First-principles data

At the r²SCAN level, Rb2AuHF6 [I4/mmm] shows a formation energy of -2.1 eV/atom.
According to r²SCAN, AuPd6H3 [P1] has a formation energy of -0.1 eV/atom.
At the r²SCAN level, IrRh2 [I4/mmm] shows a formation energy of 0.0 eV/atom.
At the r²SCAN level, TcMg2CaN4 [Pmn21] shows a formation energy of -0.8 eV/atom.
According to r²SCAN, Ir3RhLa2P4 [P-4m2] has a formation energy of -1.2 eV/atom.
At the r2SCAN+rVV10 level, Sn4SbAsTe2 [P2/m] shows a formation energy of -0.1 eV/atom.
According to r²SCAN, BaAg2TiO4 [I222] has a formation energy of -2.1 eV/atom.
At the r²SCAN level, palladium sulfide [P42/mmc] shows a formation energy of -0.5 eV/atom. Experimentally, PdS (P42/m) has a formation enthalpy of -18 kcal/mol (298 K).